DFT results

Q: What does r2SCAN give for Ru2Ir4CoCu (C222) (remark: doubtful: it includes the strain energy of another functional's geometry)?
A: The formation energy is 0.10 eV/atom.

Experiment gives Ca3V2O8 (R3c) a formation enthalpy of -3782.5 kJ/mol (298 K).
Q: What does r2SCAN give for Ca3V2O8 (C2/m)?
A: The formation energy is -3.11 eV/atom.

Task: estimate the r2SCAN+rVV10 result for CoCu3 (Pm-3m, No. 221) (remark: doubtful: it includes the strain energy of another functional's geometry).
Answer: formation energy 0.13 eV/atom

Q: What does PET-OMat-S (machine-learned potential) give for HfMnC (P-62m, No. 189)?
A: The formation energy is -0.42 eV/atom.

Task: estimate the MS1 result for La6MoO12 (R-3, No. 148).
Answer: formation energy -3.34 eV/atom

Q: What does r2SCAN give for RbLaAs (Imm2, No. 44)?
A: The formation energy is -0.64 eV/atom.

Q: What does HSE06 give for V2NbCu3 (P4/mmm, No. 123)?
A: The formation energy is 0.22 eV/atom.

Task: estimate the LDA result for Sb6TeO12 (R-3) (remark: doubtful: it includes the strain energy of another functional's geometry).
Answer: formation energy -1.50 eV/atom